Computed values

We ran HSE06-D3(BJ)//r²SCAN+rVV10 on the reaction HfCl4 → HfCl3* + Cl* on amino-functionalized HfO2(001) (monoclinic phase, μ-NH2 coverage 3.8/nm², μ-OH coverage 3.8/nm²) (1.06 nm² cell) (remark: not checked against measurements; the slab has a lower form) and found that its reaction energy before product desorption, relative to the separated reactants is -2.03 eV.